First-principles data

Measurements on bulk SiO2 (α-quartz, P3121) find a band gap of 8.9 eV. Within HSE06+D3(BJ), the (0001) surface of α-quartz SiO2 (P3121) (16.4 Å film) is found to have a calculated band gap of 5.59 eV.

Mg₄SnGeSi₂N₈ (P1, #1) was studied in HSE06@PBE, where its calculated band gap equals 3.94 eV.

When bulk HfSiO4 (amorphous) is measured, the band gap is 6.0 eV. Within DFT (PBE), the (110) surface of HfSiO4 (I41/amd) (9.3 Å film) is found to have a calculated band gap of 4.58 eV.

Pb₂SnS₃(010) surface (P2₁/m, #11) (6.3 Å slab) was studied in DFT (PBE), where its calculated band gap equals 0.57 eV.

In experiments on bulk PbO (phase not stated), the band gap is 2.8 eV. A two-dimensional structure of PbO (Pmn2₁, #31) (3-layer stack) was studied in PBE+D3(BJ) (remark: doubtful: the k-points may have missed a band edge, or a crossing of bands), where its calculated band gap equals 1.95 eV.

Within DFT (PBEsol), Sc₄AlInN₆(010) surface (C2/m, #12) (4.7 Å slab) is found to have a calculated band gap of 0.00 eV.

PbFCl-type BaFI was studied in GLLB-SC, where its calculated band gap equals 6.48 eV.

Within hybrid DFT (HSE06), SnGe₂Si₉ (Cm, #8) is found to have a calculated band gap of 0.87 eV.

Within DFT (PBEsol), a (100) slab of InGaO₃ (thickness ≈ 13 Å, indices referred to the ordered cell, Sc substituted for the outermost In) is found to have a calculated band gap of 2.38 eV.

Within DFT (PBE), the (11-20) surface of NiHI (P63/mmc) (6.6 Å film) is found to have a calculated band gap of 0.00 eV.

A two-dimensional structure of Hf₂ZrS₂Se₄ (Cm, #8) (1L nanosheet) was studied in PBE0@PBE, where its calculated band gap equals 2.04 eV.

Ga2In2AsSb3 (Cm) was studied in DFT (PBE), where its calculated band gap equals 0.00 eV.